Calculated properties

DFT-r2SCAN predicts that tetragonal BaMgPF(101) surface (P4/nmm, #129) (film thickness 7.8 Å) has an ionization potential of 4.50 eV.